Simulation summary

According to the study of doping limits (r2SCAN+rVV10, against HSE06's band edges), MgAl2Te4 (space group R-3m) has a p-type dopability limit above the valence band edge of 0.28 eV and an n-type pinning energy below the CBM of 0.60 eV.

At the the study of doping limits (r2SCAN, against HSE06's band edges) level, tetragonal KCuO (space group I4/mmm, no. 139) shows a p-type dopability limit above the valence band edge of -0.62 eV and an n-type pinning energy below the CBM of -0.09 eV.

At the the study of doping limits (r2SCAN, against HSE06's band edges) level, monoclinic AgInSi2O6 (space group C2/c, no. 15) shows a p-type dopability limit above the valence band edge of 0.22 eV and an n-type pinning energy below the CBM of 1.88 eV.

At the the study of doping limits (r2SCAN+rVV10, against HSE06's band edges) level, monoclinic InAlI4 (space group P2_1/m, no. 11) shows a p-type dopability limit above the valence band edge of 0.62 eV.